DFT results

* Fe2 Si3 Y3 in Cmcm: DFT (PBE) formation energy per atom -0.68 eV atom⁻¹
* GeSi5 in P3m1: DFT (PBEsol) formation energy per atom 0.01 eV atom⁻¹